{"compound": "FeMnB3", "space_group": "Cmcm, #63", "method": "PBEsol+DMFT at 600 K with a fixed double counting", "share of the density of states projected onto magnetic ions at the poorer gap edge in dynamical mean-field theory (0 if there is no gap or a wide band sets it) [%]": 0.00}
{"compound": "Ni2SiO4 spinel", "method": "PBEsol+DMFT at 600 K", "share of the density of states projected onto magnetic ions at the poorer gap edge in dynamical mean-field theory (0 if there is no gap or a wide band sets it) [%]": 56}